With r²SCAN, we obtain for Ca2Pd2Zn3 (space group C2/m) an EFG Vzz (Ca) of -2.58 ×10²¹ V/m², an EFG asymmetry parameter η at the Ca site of 0.42, an abs(CQ) for Ca of 2.54 MHz, a highest Ca NQR frequency of 0.535 MHz, an EFG Vzz (Pd) of 10.6 ×10²¹ V/m² and an EFG asymmetry parameter η at the Pd site of 0.57.